Calculated properties

According to r2SCAN+rVV10, the (110) surface of In2TeSe4 in I4/m has an ionization energy of 5.59 eV.